DFT results

Formula, Symmetry, System, Method, Remark, Result
MgO, Fm-3m, "F on O's site next to Sc on Mg's site, charge +1, spin 1/2, about C2v symmetry, nucleus: O with 6 Mg at 2.08 to 2.15 Å, 3.63 Å from the atom with the most spin, mean of 4 alike", HSE06, -, ¹⁷O isotropic hyperfine coupling constant -1.11 MHz; ¹⁷O anisotropic hfi parameter (A∥ − a)/2 -0.32 MHz; quadrupolar coupling constant χ of oxygen-17 0.40 MHz; electric field gradient asymmetry parameter 0.66; Voronoi atomic spin population ρ 0.002 electrons
α-cristobalite SiO2(101) with 4.9 single silanols per nm², -, "band of the umbrella of SiH3 bonded to O (mixed with the Si-O stretch of O bonded to Hf and Si; one mode per cell) at the reacting site after the step Hf-O-H* + SiH3(NiPr2) → Hf-O-SiH3* + HNiPr2 (earlier: HfCl4 binds at O-H and loses Cl as HCl, then H2O replaces the grafted group's Cl with OH, releasing HCl (three times)), 1.6 nm² cell", PBEsol, "not checked against measurements; the product may have lower forms; rough, from few k-points", IR intensity per cell summed over both in-plane directions 170 km/mol
monoclinic hafnium(IV) oxide, P2_1/c, "complex formed by substitutional Sn on the Hf site and substitutional Si on the Hf site, charge -1, spin 1/2, about C1 symmetry, nucleus: O with 1 Si at 1.67 Å and 2 Hf at 2.35 to 2.45 Å, 2.86 Å from the atom with the most spin", HSE06, this charge is never the stable one, principal component of A(¹⁷O) with the smallest absolute value -48.3 MHz; intermediate-magnitude principal value of the ¹⁷O hyperfine tensor -48.4 MHz; largest-magnitude principal value of the ¹⁷O hyperfine tensor -61.9 MHz; core contribution to the ¹⁷O Fermi contact term 2.72 MHz
bare W(110) surface, -, "surface W atom (bonded to 10 W, and to N of the adsorbate; 0.1 Å above the adsorbate-free surface's top heavy atom; one of 2 alike) beside the adsorbed product of the step NH3 → NH2* + H* (NH3 dissociates at a bond to H), coverage 0.88 per nm²", r²SCAN+rVV10, the product may have lower forms, shortest W–W bond 2.72 Å; d_max(W–W) 3.19 Å; d(W–N_ads) 2.16 Å